At the DFT-r2SCAN level, oxygen in an interstitial position (O_i) in TiTaN2 in I4_1/amd, tetragonal (lowest-energy site, O coordinated by 2 Ti, 2 Ta and 4 N) (remark: the real crystal is probably full of vacancies, unlike this ideal one) shows a smallest ħω of the three localized O modes in a rigid host lattice of 80 meV, a ħω_2 of O in the frozen host (ω1 ≤ ω2 ≤ ω3) of 84 meV and an energy of the highest of the three local vibrational modes of O in a frozen host lattice of 86 meV. At the DFT-r2SCAN level, oxygen diffusing interstitially in Re in P6_3/mmc, hexagonal (O at the maximum of the energy profile for [001] diffusion, neighboring 3 Re) shows an energy ħω of the lower of the two O modes transverse to the diffusion path (frozen lattice) of 92 meV and a ħω of O (stiffer of two modes perpendicular to the path, fixed host) of 92 meV. At the DFT-r2SCAN level, oxygen trapped by the carbon vacancy in Ti2CN in I4_1/amd, tetragonal (O neighboring 6 Ti, after a single N hop from its own site to one normally held by C) shows a smallest ħω of the three localized O modes in a rigid host lattice of 46 meV, a ħω_2 of O in the frozen host (ω1 ≤ ω2 ≤ ω3) of 47 meV and an energy of the highest of the three local vibrational modes of O in a frozen host lattice of 48 meV. According to DFT-r2SCAN, oxygen diffusing interstitially in MoSi2 in I4/mmm, tetragonal (highest saddle point along the three-dimensional migration path, O with 2 Si in its first coordination shell) has an energy ħω of the lower of the two O modes transverse to the diffusion path (frozen lattice) of 35 meV and a ħω of O (stiffer of two modes perpendicular to the path, fixed host) of 107 meV.